Calculated properties

With RPBE, we obtain for Al<sub>3</sub>Nb [I4/mmm] (D0₂₂, (001)[010] shear, other stress components relaxed) (remark: past the first instability in r2SCAN) a true shear stress (at 24.5% shear strain) of 17.0 GPa, a true shear stress (at 28% shear strain) of 17.6 GPa, a true shear stress (at 31.5% shear strain) of 17.7 GPa and a true shear stress (at 35% shear strain) of 17.2 GPa.